r2SCAN meta-GGA gives Ga2S2Se (I4_1md, no. 109) a ρ of 3.759 g/cc, a mean nearest-neighbour distance of 2.302 Å, an a of 6.903 Å, a cell parameter along the c axis of 10.48 Å and a mean Se–neighbor distance (2 nearest neighbors) of 2.351 Å.
DFT (PBEsol) predicts that YNi2Ge2 (Fmmm, no. 69) has a ρ of 7.475 g/cc, a mean nearest-neighbour distance of 2.480 Å and a mean Ni–neighbor distance (4 nearest neighbors) of 2.325 Å.